First-principles data

| Crystal | Symmetry | System | Theory | Remark | Result |
|---|---|---|---|---|---|
| a Ga dangling bond (backed by three N) near the interface of SiO2 on the polar faces of Al0.25Ga0.75N | - | 0.6 Å into the Al0.25Ga0.75N from interface 1, the metal face, (0001), of Al0.25Ga0.75N against SiO2, total charge 0, reaction: Ga• + H2O → Ga-OH + H | LC-ωPBE | one path at one site in one model; the released atom ends up bonded, not free; not checked against measurements | forward activation energy 1.91 eV |
| HCOOH on the pristine bixbyite In2O3 (111) surface | - | coverage 0.56 per nm², intact | HSE06-D3//r2SCAN+rVV10 | at best metastable, as a reacted form is lower in r2SCAN+rVV10; a bond of the surface opens | adsorbate binding energy Eb (more negative = stronger binding) -1.17 eV |
| interstitially incorporated Ga in amorphous HfO2 | - | charge +1, Fermi level at mid-gap, mean over cells' lowest sites | PBEsol on r2SCAN geometries | not checked against measurements; a learned potential made the glass; the glass settled further in some cells; this method may prefer other sites | solution energy with respect to elemental bulk Ga 0.66 eV; incorporation energy relative to an isolated Ga atom -2.40 eV |
| wurtzite gallium mononitride | P6_3mc, hexagonal | S–Be complex (S_N–Be_Ga), in its lowest form at each charge | DD-r2SCAN | not checked against measurements | defect relaxation volume for q = 0 4.6 Å^3; dE_f/dε for biaxial strain in the (001) plane, tension positive, q = 0 -94 meV/%; strain derivative of the defect formation energy for uniaxial stress along [100] (tensile strain positive), charge state 0, minimum over defect orientations -42 meV/%; dE_f/dε for uniaxial stress ∥ [100] (ε > 0 in tension, q = 0, max. over orientations) -11 meV/% |
| reaction Al(C2H5)(dmap)* → Al(dmap)* + C2H5* on Al/Cu-terminated θ-CuAl2(101) | - | dmap: 1-dimethylamino-2-propoxide | harmonic transition-state theory on RPBE//rev-vdW-DF2 | - | log10 of the forward rate coefficient in s⁻¹ at 200 °C 0.5; log10 of the forward rate coefficient in s⁻¹ at 300 °C 2.5; log10 of the forward rate coefficient in s⁻¹ at 400 °C 3.9; log10(k_rev/s⁻¹) at 300 °C, per site at unit coverages 2.9 |
| α-Al2O3 | R-3c | Y on Al's site next to Y on Al's site, charge +2, spin 1, about C1 symmetry, nucleus: Al with 6 O at 1.83 to 1.98 Å, 1.87 Å from the atom with the most spin | PBEsol on HSE06 geometries | the isotropic part lacks core polarization | a_iso(²⁷Al) -6.74 MHz; b(²⁷Al) = (A∥ − A_iso)/2 0.24 MHz |
| Si(100)-(2×1) with the dangling bond of every dimer atom saturated by one Cl | - | surface Si atom (bonded to Cl and 2 Si, and to B of the adsorbate; 1.9 Å below the adsorbate-free surface's top heavy atom) beside reacted BH3 (inserted into a surface Si-Si bond), coverage 0.85 per nm² | r2SCAN+rVV10 | other products may be lower | r(Si-Cl) 2.06 Å; internuclear distance of the silicon-silicon bond 2.34 Å; Si(surface)-B(adsorbate) bond distance 2.00 Å |
| magnesium monoxide (MgO) | Fm-3m, cubic | Au-for-Mg substitution (Au_Mg), charge +1, spin 1, about Oh symmetry, nucleus: Mg with 6 O at 2.06 to 2.10 Å, 4.26 Å from the atom with the most spin, mean of 6 alike | DD-PBE0 on HSE06 geometries | - | magnesium-25 quadrupole coupling constant eQV_zz/h 0.31 MHz; net spin within the atom's Voronoi cell 0.009 electrons |
| aqueous Sn(OH)3-OSn(OH)3 + H3PO4 reaction (Sn–O cleavage, SnO2 cluster model) | - | 4 further explicit waters, etchant at 1 mol/L, a path on which the metal first binds the new group | ωB97M-V/C-PCM//B3LYP-D4 | this method missed its lab check; includes the metal's uptake of water; the metal may hold too few waters; forms with a further bridge, which can be much lower, were left out | Gibbs free energy of the reactant complex relative to the separated reactants at 25 °C -109.1 kJ mol⁻¹; Gibbs free energy change at 25 °C from the separated reactants to transition state 1 (Sn-O bond-forming step) -81.4 kJ mol⁻¹; Gibbs free energy of the intermediate (bond intact, new non-water ligand on the metal) relative to the separated reactants at 25 °C -131.8 kJ mol⁻¹; G(product complex) − G(separated reactants) at 25 °C -109.3 kJ mol⁻¹ |
| gas-phase insertion reaction of SiF2 with CuI giving Cu(SiF2I) | - | - | ωB97M-V//ωB97X-D3(BJ) | - | Eckart tunneling correction factor for the highest transition state at 100 °C 1; Eckart tunneling correction factor for the highest transition state at 200 °C 1; Eckart tunneling correction factor for the highest transition state at 300 °C 1; Eckart tunneling correction factor for the highest transition state at 400 °C 1 |
| oxygen vacancy with incorporated nitrogen near the interface between amorphous Al2O3 and the amorphous InGaZnO4 beneath it | - | 5.1 Å into the amorphous Al2O3 from interface 2 | HISS | one site in one model; includes a wider rearrangement of the stack; a lower structure may be missing; the defect moves or rebonds away from this site; an unsure charge correction; not checked against measurements | N binding energy with EF at the valence band edge of a-InGaZnO4 (free-atom reference, positive = bound) 8.94 eV |
| amorphous SiO2 with free OH (rearranged, 5.5 HCl adsorbed per nm²) | - | 1.45 nm² cell | RPBE//r2SCAN+rVV10 | a rebuilt layer, which a real surface needn't reach; one patch of a glass that a learned potential made | vacuum potential energy step change from the unmodified surface, relative to the deep-slab potential 0.79 eV |
| reaction Ir(C2H4)2(acac)* → Ir(CH3C(O)CC(CH3)O)(C2H4)2* + H* on Ir(111) precovered with 5.6 CO per nm² | - | 1.61 nm² cell, acac: acetylacetonate | RPBE//rev-vdW-DF2 | the barrier may be too high, as the path starts above the reactants' lowest state; it binds differently on the clean surface | transition-state energy relative to that on the clean surface, both referenced to the gas phase 2.57 eV |
| hydroxylated (0001) surface of wurtzite ZnO with 5.6 bridging OH groups per nm² | - | surface Zn atom (bonded to 4 O; 1.3 Å below the adsorbate-free surface's top heavy atom; Zn-O 1.96 to 2.02 Å; one of 2 alike) beside the adsorbed product of the step O-H* + O-GaMe2* → (O)2GaMe* + CH4 (earlier: GaMe3 binds at O-H and loses Me as CH4), coverage 0.92 per nm² | r2SCAN ΔSCF on r2SCAN+rVV10 geometries | its lab check passed, but had no case like this; the slab has an unscreened polarization field; the slab's own field lowers the top's lines by roughly 0.2 eV against the substrate's; its calibration, in a metal, may not carry over; the product may have lower forms | Zn 2p3/2 BE (vs. E_vac of the adsorbate-free surface, one-point calibration to experiment) 1023.94 eV |
| amorphous indium zinc oxide with an atomic In:Zn ratio of 1:1 | - | Zn atom (with a share of the trapped electrons; neighbours O at 1.87, 1.94 and 2.05 Å; nearest metal In at 2.71 Å; 2.23 Å from the defect) at an O vacancy (charge 0; the missing O was bonded to 1 In and 3 Zn; nearest metals In at 1.5 Å, Zn at 1.9 Å, Zn at 2.2 Å, Zn at 2.9 Å and Zn at 3.3 Å) | DFT-r2SCAN | a learned potential made the glass | s-electron gain inside the atomic sphere vs. the same atom with no defect 0.05 |
| Si vacancy near the interface of SiO2 on the (1-100) face of 4H-SiC | - | 2.8 Å into the 4H-SiC from interface 1, at a site bonded to 4 C | DFT-HSE06 | one site in one model; a metastable level; the defect moves or rebonds away from this site; this method missed its lab check | optical transition level for charge +1 → 0 above EV of 4H-SiC 2.61 eV; reorganization energy in the final charge state, q = +1 → 0 0.55 eV; optical transition level for charge 0 → +1 above EV of 4H-SiC 1.50 eV; reorganization energy in the final charge state, q = 0 → +1 0.56 eV; ΔQ (+1/0) 1.8 amu^½ Å |